compound	space group	system	method	remark	result
Pt3AgZn2	P4/mmm	neutral zinc vacancy defect, 24-atom cell	DFT (r2SCAN)	-	DOS within ~0.4 eV of EF 0.350 states/eV per atom
Ba3ScFe2O9	P-3m1	neutral oxygen vacancy defect (next to 1 Fe), 30-atom cell	OFR2	-	DOS within ~0.4 eV of EF 0.152 states/eV per atom; spin polarization ratio near the Fermi energy -13.28 %; net spin magnetic moment per cell 15.99 μ_B; largest local magnetic moment (spin contribution) 3.532 μ_B
ordered Zr0.5Ti0.5Te2	P2/m	neutral titanium vacancy defect, 48-atom cell	r2SCAN+D3(BJ)	-	DOS within ~0.4 eV of EF 0.367 states/eV per atom
ZrNiCuAl	P-3m1	neutral zirconium-on-copper antisite, 32-atom cell	DFT-PBEsol	-	DOS within ~0.4 eV of EF 0.604 states/eV per atom
kotulskite (palladium monotelluride)	P63/mmc	selenium atom occupying a tellurium lattice site, 1 in 16	r2SCAN+SOC	-	DOS within ~0.4 eV of EF 0.502 states/eV per atom
rock-salt hafnium monoboride	Fm-3m	-	v2-sregTM	-	DOS within ~0.4 eV of EF 0.595 states/eV per atom
cubic Laves phase TiCo2	-	-	WC	-	DOS within ~0.4 eV of EF 1.405 states/eV per atom
Ca3Pd7Ag2	C2/m	-	DFT (r2SCAN)	-	DOS within ~0.4 eV of EF 0.428 states/eV per atom
FeNi7	P-6m2	-	DFT-PBEsol	-	DOS within ~0.4 eV of EF 1.447 states/eV per atom; spin polarization ratio near the Fermi energy -59.48 %; largest local magnetic moment (spin contribution) 2.341 μ_B
NpSi3	P4/mmm	neutral Si vacancy (site 2 of 2), 32-atom cell	DFT (r2SCAN)	-	DOS within ~0.4 eV of EF 0.611 states/eV per atom; spin polarization ratio near the Fermi energy -1.30 %; largest local magnetic moment (spin contribution) 3.103 μ_B
InGa2Sn	P4/nmm	neutral gallium vacancy defect (8-fold site), 32-atom cell	DFT-PBEsol	doubtful	DOS within ~0.4 eV of EF 0.521 states/eV per atom
Ti3V2Al	Cmmm	-	WC	-	DOS within ~0.4 eV of EF 1.578 states/eV per atom
Nb6Fe7	R-3m	hafnium atom occupying a niobium lattice site (8-fold site), 4.17% Hf	SCAN+rVV10	-	DOS within ~0.4 eV of EF 0.907 states/eV per atom; spin polarization ratio near the Fermi energy -7.71 %; net spin magnetic moment per cell 39.92 μ_B; largest local magnetic moment (spin contribution) 2.005 μ_B
Pd5Cu5B2	F-43m	neutral interstitial oxygen atom, 24-atom cell	DFT-PBEsol	-	DOS within ~0.4 eV of EF 0.349 states/eV per atom
ordered Ba0.25Ca0.75Al2	P3m1	-	r2SCAN+SOC	-	DOS within ~0.4 eV of EF 0.461 states/eV per atom
Fe4Al3B2	P4/mmm	platinum atom occupying an iron lattice site (14-fold site), 1 in 16	BEEF-vdW	-	DOS within ~0.4 eV of EF 0.404 states/eV per atom
delta′-NbN	P63/mmc	La substituting for Nb, 1 in 18	hybrid DFT (HSE06)	-	DOS within ~0.4 eV of EF 0.213 states/eV per atom
SrIr2In9	P6/mmm	neutral indium vacancy defect (10-fold site), 36-atom cell	hybrid DFT (HSE06)	-	DOS within ~0.4 eV of EF 0.228 states/eV per atom
ZnC	P63/mmc	-	HSE06+D3(BJ)	-	DOS within ~0.4 eV of EF 0.122 states/eV per atom
PdAl2	Pnma	cadmium atom occupying an aluminum lattice site (10-fold site), 1 in 16	MS-B86bl	-	DOS within ~0.4 eV of EF 0.175 states/eV per atom
Ni3InSnSe2	R-3m	-	optB88-vdW	-	DOS within ~0.4 eV of EF 0.553 states/eV per atom
Hf4Ni7PdSn4	P-43m	-	BEEF-vdW	-	DOS within ~0.4 eV of EF 0.545 states/eV per atom; formation energy referenced to the Fm-3m phases of HfPd2Sn and HfNi2Sn 11.32 meV/atom
Pt5Cu6Zn	Immm	-	DFT (r2SCAN)	doubtful: the average over energy may be far from the value at the Fermi level itself, and can even change the other way	DOS within ~0.4 eV of EF 0.565 states/eV per atom
ZrVN2	P4/mmm	-	AM05	-	DOS within ~0.4 eV of EF 0.756 states/eV per atom; spin polarization ratio near the Fermi energy 38.52 %; largest local magnetic moment (spin contribution) 0.953 μ_B
Mn2Pd4InSn	R-3m	neutral tin-on-manganese antisite, 32-atom cell	DFT-PBEsol	-	DOS within ~0.4 eV of EF 0.447 states/eV per atom; spin polarization ratio near the Fermi energy -24.69 %; net spin magnetic moment per cell 29.17 μ_B; largest local magnetic moment (spin contribution) 3.950 μ_B
ordered Ge2.5Si1.5C3	P1	-	optPBE-vdW	-	DOS within ~0.4 eV of EF 0.109 states/eV per atom
Ca2Ir2GeSi	P4mm	neutral iridium vacancy defect, 24-atom cell	DFT-PBEsol	-	DOS within ~0.4 eV of EF 0.514 states/eV per atom
Ni3AgCu2Sn2	Pm	-	DFT (r2SCAN)	-	DOS within ~0.4 eV of EF 0.494 states/eV per atom
Hf5Zr2N2	C2/m	carbon atom occupying a nitrogen lattice site, 1 in 8	DFT (r2SCAN)	-	DOS within ~0.4 eV of EF 0.808 states/eV per atom
Heusler FeCo2Ge	Fm-3m	-	DFT (LDA)	-	DOS within ~0.4 eV of EF 1.282 states/eV per atom; spin polarization ratio near the Fermi energy -66.00 %; largest local magnetic moment (spin contribution) 2.589 μ_B
ZrTiSn	P31m	neutral Ti-on-Zr antisite, 27-atom cell	AM05	-	DOS within ~0.4 eV of EF 0.834 states/eV per atom
ZrFe3B2	P6/mmm	-	DFT (r2SCAN)	-	DOS within ~0.4 eV of EF 0.671 states/eV per atom; spin polarization ratio near the Fermi energy -29.80 %; largest local magnetic moment (spin contribution) 1.729 μ_B